{"formula": "gas-phase dissociation RuMeF3⁻ → RuMeF2⁻ + F", "xc": "ωB97M-V//ωB97X-D3(BJ)", "remark": "not checked against measurements", "dissociation energy at 0 K [eV]": 4.48}
{"formula": "model SiOCH: methylated a-SiO2, 2.8 Si-CH3 nm⁻², 1.4 OH nm⁻²", "case": "reaction O-H* + CoCp2 → O-Co(C5H5)* + CpH (CoCp2 = bis(cyclopentadienyl)cobalt) at a full inhibitor layer of bis(dimethylamino)dimethylsilane (bound by SiMe2(NMe2)2 + H* → SiC4H12N* + C2H7N; 0.7 per nm²), 1.45 nm² of surface per supercell", "xc": "r2SCAN+rVV10", "remark": "not checked against measurements; from a constrained structure, not a true saddle; one patch of a glass that a learned potential made; the slab may have a lower form", "transition-state energy (relative to the separated reactants) [eV]": 1.16, "activation barrier (from the adsorbed state) [eV]": 1.76, "shift of the transition-state energy by the inhibitor (inhibited less uninhibited surface, each at its best site) [eV]": 0.65}
{"formula": "gas-phase reaction [Sc(OSiMe3)3]2 → 2 Sc(OSiMe3)3", "xc": "r2SCAN-D4//PBE0-D3(BJ)", "remark": "not checked against measurements", "dissociation enthalpy at 298 K [kJ/mol]": 296.6}
{"formula": "conversion of acac* and O* into CH3C(O)CHC(CH2)O* and OH* over Mo(111)", "case": "acac: acetylacetonate", "xc": "r2SCAN+rVV10//rev-vdW-DF2", "remark": "not checked against measurements", "reaction energy (each species adsorbed separately) [eV]": 0.14}
{"formula": "CH2CHCH2 adsorbed on Si-terminated MnP-type RhSi(011) (axes b < a < c)", "xc": "RPBE//rev-vdW-DF2", "remark": "the same calculation in rev-vdW-DF2 missed its lab check", "formation energy (against CH4(g) and H2(g)) [eV]": 3.05}
{"formula": "Br adsorbed on clean RuAl(110), coverage 8.0 nm⁻²", "case": "reaction HBr(g) → Br(surface) + 1/2 H2(g), periodic surface cell, 1.00 nm² in area", "xc": "rev-vdW-DF2//r2SCAN+rVV10", "remark": "r2SCAN+rVV10 missed its lab check; r2SCAN+rVV10's magnetism here may be an artefact", "mean reaction energy (from zero up to this coverage) [eV]": -1.53}
{"formula": "the gas-phase dissociative ionization e⁻ + ZnPh → Zn + Ph⁺ + 2 e⁻", "xc": "r2SCAN-D4//ωB97X-D3(BJ)", "remark": "not checked against measurements", "thermochemical threshold energy at 0 K [eV]": 9.30}
{"formula": "elementary step Ni(cyclo[CCHCHCHCH])(NO)(ads) → Ni(NO)(ads) + cyclo[CCHCHCHCH](ads) on the Ni(111) surface", "xc": "RPBE//rev-vdW-DF2", "remark": "this method puts whole depositions too far uphill; a ligand is bound by another atom than usual", "reaction energy (each species adsorbed separately) [eV]": 0.97}
{"formula": "CoSi", "sg": "P213", "case": "free-standing 0.66 nm thick (100) film, 12 atomic layers, both faces Co/Si-terminated and cut 0.87 Å above the next Co/Si layer, with 5.2 F atoms/nm² adsorbed in an ordered layer on the top face, 300 K, current along the more conductive in-plane <100> axis, by projection on atomic spheres", "xc": "r2SCAN", "remark": "magnetic here, unlike the bulk, perhaps spuriously; functionals differ widely on its moments", "share of the ballistic conductance (on the adsorbed F) [%]": 0.3, "share of the ballistic conductance (layer 1 from the top, Co) [%]": 20.8, "share of the ballistic conductance (layer 2 from the top, Si) [%]": 0.7, "share of the ballistic conductance (layer 3 from the top, Si) [%]": 2.1, "share of the ballistic conductance (layer 4 from the top, Co) [%]": 13.5, "share of the ballistic conductance (layer 5 from the top, Co) [%]": 11.2}
{"formula": "an isolated pair of neutral Be and Ba atoms", "case": "lowest electronic state found, head-on collision, by centre-of-mass energy", "xc": "scalar-relativistic r2SCAN", "remark": "not checked against measurements", "distance of closest approach (at 1 eV) [Å]": 2.087, "distance of closest approach (at 3 eV) [Å]": 1.831, "distance of closest approach (at 10 eV) [Å]": 1.479, "distance of closest approach (at 30 eV) [Å]": 1.181, "distance of closest approach (at 100 eV) [Å]": 0.855, "distance of closest approach (at 300 eV) [Å]": 0.604}
{"formula": "the gas-phase reaction Si(CH3)3(OCH3) + cyclo[OSiH2OSiH2OSiH2] → Si(CH3)3(OSiH2OSiH2OSiH2OCH3)", "case": "second reactant: a molecular model of a siloxane ring of three Si; surface modeled: silica", "xc": "r2SCAN-D4//ωB97X-D3(BJ)", "remark": "not checked against measurements", "reaction enthalpy at 298 K [kJ/mol]": -43.7}
{"formula": "bromellite (BeO)", "case": "Zn-on-Be substitution (ZnBe), charge state 0, defect concentration 1×10²⁰ cm⁻³, orientational average", "xc": "HSE06 (partly with r2SCAN force constants) + T-matrix and Boltzmann transport", "remark": "the same calculation in r2SCAN missed its lab check", "lattice thermal conductivity at 300 K (with only the defect's mass change) [W/(m K)]": 200, "lattice thermal conductivity at 300 K (with only the defect's force-constant change) [W/(m K)]": 243}
{"formula": "dissociative ionization of gaseous NbF by electron impact to form Nb⁺ + F + 2 e⁻", "xc": "r2SCAN-D4//ωB97X-D3(BJ)", "remark": "not checked against measurements; an atom's spin-orbit lowering may be too small", "thermochemical threshold energy at 0 K [eV]": 12.91}
{"formula": "ordered Ga0.125Al0.875N", "sg": "Cm, No. 8", "case": "Ti-on-Al substitution (TiAl), alloy with ordered site occupancy, 4b crystallographic site with 4 adjacent nitrogen atoms, 1.89 Å away on average", "xc": "G0W0 from r2SCAN + r2SCAN relaxation energies", "remark": "less sure for a partly filled d or f shell; the host's gap may be too narrow; not converged with the cell's size; not checked against measurements", "transition level above valence band (+1/0) [eV]": 4.00}
{"formula": "gas-phase reaction PbF4 → PbF3 + F", "xc": "a collision-limit estimate on CCSD(T)//PBE0-D3(BJ)", "remark": "not checked against measurements", "log10 of an upper bound on the high-pressure rate constant in s⁻¹ (200 °C)": -16.1, "log10 of an upper bound on the high-pressure rate constant in s⁻¹ (300 °C)": -10.2, "log10 of an upper bound on the high-pressure rate constant in s⁻¹ (400 °C)": -6.1}
{"formula": "complexation reaction [Cr(H2O)6]³⁺ + C2H6O7P2²⁻ = [Cr(C2H6O7P2)(H2O)4]⁺ + 2 H2O in water", "case": "ligand, in any protonation state: 1-hydroxyethane-1,1-diphosphonate", "xc": "r2SCAN-D4/SMD//B3LYP-D4 with no outer waters", "remark": "the same calculation in ωB97M-V/SMD missed its lab check; the method's mean absolute error on like measurements is 8.8 log units", "log10 of the binding constant at 25 °C": 26.9}
{"formula": "gaseous Ru(CO)2(PMe3)", "case": "name: dicarbonyl(trimethylphosphine)ruthenium", "xc": "ωB97M-V without VV10//ωB97X-D3(BJ)", "remark": "not checked against measurements", "mean static electronic polarizability [Å³]": 21.1}
{"formula": "gas-phase ion-pair formation e⁻ + RhCp(CO)(PMe3) → RhCp(CO)⁻ + PMe3⁺ + e⁻", "xc": "PBE0-D3(BJ)//ωB97X-D3(BJ)", "remark": "not checked against measurements", "thermochemical threshold energy at 0 K [eV]": 8.71}
{"formula": "non-crystalline In–Ga–Zn oxide with [In]:[Ga]:[Zn] = 3:1:2", "case": "O atom (bonded to 1 In and 3 Zn; 3.24 Å from the defect) at interstitial H (charge +1; as a hydroxyl; nearest metals Zn at 2.5 Å, In at 2.7 Å, Ga at 2.8 Å, Ga at 3.0 Å and In at 3.1 Å)", "xc": "r2SCAN", "remark": "such values missed their lab check; a learned potential made the glass; the structure isn't a minimum in HSE06", "quadrupole coupling C_Q of ¹⁷O [MHz]": 2.00, "field-gradient asymmetry η": 0.35}
{"formula": "hydroxylated monoclinic HfO2(-111) with terminal and bridging OH densities of 2.3 and 2.3 nm⁻² respectively", "case": "band of the Hf-O stretch of OH bonded to Hf (one mode per cell) at the reacting site before the step (O)2HfCl2* + H2O → (O)2HfCl(OH)* + HCl (earlier: HfCl4 binds at O-H and loses Cl as HCl, then the grafted group loses Cl as HCl to another O-H), computational cell 1.3 nm² in area", "xc": "rev-vdW-DF2", "remark": "such values missed their lab check in r2SCAN+rVV10", "harmonic wavenumber [cm-1]": 565}
{"formula": "non-crystalline In–Ga–Zn oxide with [In]:[Ga]:[Zn] = 2:1:2", "case": "Zn atom (neighbours O at 1.94, 1.99 and 2.05 Å; H at 1.59 Å; nearest metal Zn at 3.02 Å; 1.59 Å from the defect) at interstitial H (charge -1; as H on metal; nearest metals Zn at 1.6 Å, Zn at 1.7 Å, Ga at 2.8 Å, Zn at 3.3 Å and Ga at 3.3 Å)", "xc": "r2SCAN ΔSCF", "remark": "not checked against measurements; a learned potential made the glass; usually not the lowest form at this charge; without the cell's charged background, about 0.2 eV higher per unit of positive charge", "core-level Zn 2p binding-energy shift (relative to its element's mean in the defect-free film) [eV]": 0.16}
{"formula": "Ru(0001)-(2×2) with 0.25 ML of O in hcp sites", "case": "Mg atom (bonded to 6 C, and to O of the surface) of intact adsorbed MgCp2, θ = 0.99 nm⁻²", "xc": "r2SCAN ΔSCF on r2SCAN+rVV10 geometries", "remark": "its lab check passed, but had no case like this; partly dissociated, with a bond stretched by over 18%; its calibration, in a metal, may not carry over", "core-level Mg 2p3/2 binding energy (from the Fermi level, calibrated to one measured line) [eV]": 50.65}
{"formula": "non-crystalline In–Ga–Zn oxide with [In]:[Ga]:[Zn] = 1:2:1", "case": "O atom (bonded to 1 Ga and 3 Zn; 3.62 Å from the defect) at an O vacancy holding one H (charge +1; as H on metal; the missing O was bonded to 1 In, 1 Ga and 1 Zn; nearest metals Ga at 1.8 Å, In at 2.1 Å, Zn at 2.5 Å, Ga at 2.8 Å and Zn at 3.4 Å)", "xc": "r2SCAN", "remark": "not checked against measurements; a learned potential made the glass; without the cell's charged background, about 0.2 eV higher per unit of positive charge; with the core hole its sign may differ", "initial-state O 1s binding-energy shift (relative to its element's mean in the defect-free film) [eV]": 0.52, "initial-state O 1s binding-energy shift (relative to the same atom without the defect) [eV]": 0.19}
{"formula": "the gas-phase dissociation SiH2(SMe2)⁻ (in loosely held pieces) → SiH(SMe2) + H⁻", "xc": "ωB97M-V//ωB97X-D3(BJ)", "remark": "not checked against measurements", "dissociation energy at 0 K [eV]": 2.70}